{"formula": "Si on C's site near the interface of SiO2 on 4H-SiC(11-20)", "case": "0.5 Å into the 4H-SiC from interface 1, at a site bonded to 4 Si", "xc": "TASK", "remark": "one site in one model; one charge is only metastable; includes a wider rearrangement of the stack; involves a charge that breaks a bond of the interface's own; the same calculation in HSE06 missed its lab check", "E_t − E_v (+2/+1), 4H-SiC [eV]": -0.44}